Simulation summary

According to r2SCAN, Bi3InTa4O16 (P1, triclinic) has a second-order elastic constant C11 of 249 GPa, a second-order elastic constant C12 of 88.8 GPa, a second-order elastic constant C13 of 88.5 GPa, a second-order elastic constant C22 of 210 GPa, a second-order elastic constant C23 of 74.4 GPa and a second-order elastic constant C33 of 189 GPa.
At the r2SCAN level, V2NiPd6 (Fmmm, orthorhombic) shows a V 3d orbital occupancy per atom of 3.7, a DOS-weighted average of E − E_F over occupied V 3d states of -2.31 eV, a Ni 3d orbital occupancy per atom of 8.8, a DOS-weighted average of E − E_F over occupied Ni 3d states of -1.74 eV, a Pd 4d orbital occupancy per atom of 9.3 and a DOS-weighted average of E − E_F over occupied Pd 4d states of -3.30 eV.